Computed values

harmonic transition-state theory on optB88-vdW//rev-vdW-DF2 predicts that O<sub>3</sub>* → O<sub>2</sub>* + O* on Ru(10-15) with 8.9 × 10¹⁴ O atoms/cm² present beforehand (simulation cell of 1.35 nm² in the surface plane) (remark: the same calculation in rev-vdW-DF2 missed its lab check on clean surfaces' barriers; the layer rearranges into a higher form than its reference, and a lower one may exist; the search may have missed a lower arrangement of the layer; the barrier may be far too high, as the top wasn't joined to the reactant; any barrier to entering the layer is left out; no saddle, as the path falls straight to the products) has a log10 of the unblocked reaction probability per gas-surface encounter at 300 °C (no blocking by the layer) of 0.0.